Calculated properties

HfO2 (Pca21), C on O's site next to Ti on Hf's site, charge +1, spin 1/2, on the O site with 3 Hf at a mean 2.10 Å, about C1 symmetry, nucleus: Hf with 7 O at 2.09 to 2.27 Å, 3.11 Å from the atom with the most spin
functional: r2SCAN on HSE06 geometries
remark: this charge is never the stable one; the electron may be partly the host's own
local spin population from Voronoi analysis: 0.010 electrons